First-principles data

[r²SCAN] NdPt5 (P6/mmm), (10-10) surface, ending in half a plane of NdPt over Pt: E_surf = 1.9 J/m^2
[r²SCAN] YGe2 (Cmcm, No. 63), (010) slab, top layer Y, then Ge: workfunction = 2.5 eV
[r2SCAN with HSE06 band edges] SiO2 (I-42d), B on Si's site (remark: further charges may be stable): number of singly occupied orbitals in the 0 charge state = 1, number of singly occupied orbitals in the -1 charge state = 0.00
[r²SCAN] Fe3LaBa2O9 (P-3m1, No. 164): magnetization M = 0.0 μ_B/atom
[r²SCAN] Sn3Ti5 (P63/mcm, No. 193), (10-10) slab, top layer Sn, then Ti: surface relaxation Δz of the outer Sn atoms (relative to the slab center, outward positive) = 0.10 Å
[r2SCAN with HSE06 band edges] InLi4AsO6 (C2, No. 5), Mo_{As} center (remark: further charges may be stable): PL FWHM (300 K, hole capture, initial charge 0) = 0.71 eV
[HSE06] β-Si3N4, nearest-neighbor Ge_{Si}–P_{Si} pair (remark: Ge_Si–P_Si(-3) has rearranged away from the named sites; some electrons of Ge_Si–P_Si(-3) may be the host's own): E_bind for (Ge_{Si}–P_{Si})⁻³ formed from Ge_{Si}⁻² + P_{Si}⁻¹ (> 0 is attractive) = -0.39 eV
[r2SCAN with HSE06 band edges] TiAl2MgO6 (R3, No. 146), Co_{Mg} center, at the chemical potential limit most favorable to the defect: charge-state +3 formation energy (E_F at the VB maximum) = -3.94 eV, charge-state +2 formation energy (E_F at the VB maximum) = -3.52 eV, charge-state +1 formation energy (E_F at the VB maximum) = -2.30 eV, charge-state 0 formation energy (E_F at the VB maximum) = 0.18 eV, charge-state -1 formation energy (E_F at the VB maximum) = 4.78 eV